Q: What does DFT (PBEsol) give for Al4N3P (space group Cm) (+1.5% shear deformation between [010] and [100])?
A: The E(ε) − E(0) is 0.732 meV per atom and the shear stress component is 1.240 GPa.

Task: estimate the SOGGA result for ordered Mg0.5Zn0.5BeS2 (space group P-42m) (+2% (001) biaxial strain).
Answer: E(ε) − E(0) 4.200 meV per atom and average in-plane stress (tensile positive) 1.979 GPa

Task: estimate the DFT-LDA result for In2AlAsSb2 (space group P3m1) (+2% (0001) biaxial strain).
Answer: E(ε) − E(0) 7.149 meV per atom and average in-plane stress (tensile positive) 2.016 GPa

Task: estimate the Hartree-Fock result for ordered Cd0.25Zn0.75O (space group R3m) (-2.4% (11-20) biaxial strain).
Answer: E(ε) − E(0) 11.19 meV per atom and average in-plane stress (tensile positive) -5.549 GPa